With DFT-r2SCAN, we obtain for CdTe (F-43m) (in compression along [110], other stresses relaxed) a distance between the Cd-Te neighbours that the load stretches most (at 10% compressive strain) of 2.809 Å.